Calculated properties

formula; case; method; remark; result
a-SiO2 with a surface OH coverage of 4.1 per nm²; "reaction C4H11O2Si* + H* → C4H10 + H2O2Si* at a full inhibitor layer of butyltrihydroxysilane (bound by Si(nBu)(OH)3 + H* → SiC4H11O2* + H2O; 2.8 per nm²), 1.45 nm² cell"; optB88-vdW//r2SCAN+rVV10; "r2SCAN+rVV10 missed its lab check on layers' densities and losses; a higher saddle may lie on the way; one patch of a glass that a learned potential made; the slab has a lower form"; activation energy 2.67 eV
H-covered Si0.5Ge0.5(001)-2×1; reaction H* + H* → H2(g) (recombinative desorption) at neighbouring atoms of two dimers in one row (Si-H and Si-H), 2.46 nm² cell; rev-vdW-DF2//r2SCAN+rVV10; "r2SCAN+rVV10 missed its lab check on barriers; one random arrangement of the alloy"; "activation barrier 2.10 eV; activation energy of the reverse reaction starting from the adsorbed products -0.10 eV; overall reaction barrier, maximum energy rise from any state to a subsequent state, including product desorption 2.26 eV"
chlorinated (-111)-oriented slab of monoclinic HfO2 with 9.2 × 10¹⁴ chlorine atoms per cm²; ligand transfer Cl* + BBr3 → Br* + BClBr2, which hands Br to a top Hf atom (originally bonded to 4 O and 3 Cl), 1.31 nm² cell; RPBE//r2SCAN+rVV10; "r2SCAN+rVV10 missed its lab check on barriers; a lower path may exist; includes the strain of a crowded layer"; "energy barrier from the adsorbed state 1.63 eV; transition-state energy relative to the separated reactants 1.86 eV; overall activation energy with desorption included, taken as the largest climb from any state to a later one 1.86 eV"
silicon (100) surface, 2×1 dimer reconstruction, with one hydrogen atom on each dimer atom; reaction Si-H* + Ru(cymene)(chd) → Si-Ru(cymene)(chd·H)* (Ru(cymene)(chd) = (1,3-cyclohexadiene)(p-cymene)ruthenium), 1.18 nm² cell; optB88-vdW//r2SCAN+rVV10; "r2SCAN+rVV10 missed its lab check on barriers; a lower path may exist; crowded by its periodic images; the saddle covers only part of the step"; reaction barrier from the adsorbed state 1.38 eV